First-principles data

InAl2P2As (P3m1, trigonal) | MACE-MPA-0 (machine-learned potential) (remark: without LO-TO splitting) | top optical phonon: 429 cm⁻¹
Ta3Ge2Si4 (C222, orthorhombic) | DFT-PBE (remark: without LO-TO splitting) | top optical phonon: 395 cm⁻¹